Compound & Space group & System & Functional & Remark & Result \\
\hline
Pb2HfZrO6 & P4/mmm & - & PBEsol & doubtful & directionally averaged hole effective mass (harmonic mean) 1.644 m_e \\
La2GeSiO7 & Cm & - & PBE & doubtful & directionally averaged hole effective mass (harmonic mean) 3.151 m_e \\
In4Te2SeS & P3m1 & (0001) biaxial strain, ε = -0.75% & PBE+D3(BJ) & doubtful & directionally averaged hole effective mass (harmonic mean) 0.119 m_e \\
calcite-type scandium borate & - & +2.4% [0001]/[1-100] shear strain & SCAN & doubtful & directionally averaged hole effective mass (harmonic mean) 1.761 m_e \\
cubic perovskite strontium zirconate & - & (111) biaxial strain, ε = +3% & PBEsol & - & directionally averaged hole effective mass (harmonic mean) 1.305 m_e; strain energy per atom 20.66 meV atom⁻¹; mean biaxial stress (tension positive) 8.015 GPa \\
InLiH2F2 & R3m & - & RPBE & - & directionally averaged hole effective mass (harmonic mean) 0.863 m_e \\
AgCd2AlTe4 & P1 & - & r2SCAN & - & directionally averaged hole effective mass (harmonic mean) 0.513 m_e; E − E(Pmm2 ordering) -8.988 meV atom⁻¹ \\
InGa3Se3S & P3m1 & (0001) biaxial strain, ε = -1% & LDA & - & directionally averaged hole effective mass (harmonic mean) 0.254 m_e \\
Al3GaAs4 & P-43m & (111) biaxial strain, ε = +4.5% & r2SCAN & - & directionally averaged hole effective mass (harmonic mean) 0.194 m_e \\
GaAl2SbAs2 & I-4m2 & at 4 GPa & PBE & - & directionally averaged hole effective mass (harmonic mean) 0.172 m_e \\
Ga5PAs4 & R3m & (0001) biaxial strain, ε = +1.5% & PBE+D3(BJ) & - & directionally averaged hole effective mass (harmonic mean) 0.091 m_e \\
As2Te3 (arsenic telluride) & - & two-dimensional structure, +2.4% equibiaxial in-plane strain & WC & - & directionally averaged hole effective mass (harmonic mean) 0.371 m_e \\
Ge4STe3 & Pm & - & GLLB-SC & - & directionally averaged hole effective mass (harmonic mean) 0.123 m_e \\
KScSn2O6 & Amm2 & - & PBEsol & - & directionally averaged hole effective mass (harmonic mean) 1.559 m_e \\
Cs2CuAlBr6 & Fm-3m & - & PBE+D4+U & doubtful & directionally averaged hole effective mass (harmonic mean) 0.821 m_e \\
GeSi3O8 & C2/m & - & LDA & - & directionally averaged hole effective mass (harmonic mean) 1.226 m_e \\